mercury tin sulfide (HgSnS3) in P21/m, monoclinic / HSE06 / calculated band-gap energy: 1.2 eV
4Ha-tantalum diselenide / Meep, on r2SCAN+rVV10 / wire-grid PER at 365 nm: 18.2 dB / transmittance of the wire-grid polariser at a wavelength of 365 nm: 72 %